Formula; Case; Functional; Remark; Result
gaseous Mo(MeCp)2; name: bis(methylcyclopentadienyl)molybdenum; G0W0@ωB97X-D3(BJ)//ωB97X-D3(BJ); not checked against measurements; IE of occupied level 25, numbered from the top with degenerate levels merged 26.6 eV
gaseous Ru(EtCp)Et(CO)2; name: dicarbonyl(ethyl)(ethylcyclopentadienyl)ruthenium; G0W0@ωB97X-D3(BJ)//ωB97X-D3(BJ); not checked against measurements; "IE of occupied level 25, numbered from the top with degenerate levels merged 22.9 eV; IE of occupied level 26, numbered from the top with degenerate levels merged 23.2 eV; IE of occupied level 27, numbered from the top with degenerate levels merged 25.0 eV; IE of occupied level 28, numbered from the top with degenerate levels merged 27.4 eV; IE of occupied level 29, numbered from the top with degenerate levels merged 34.0 eV"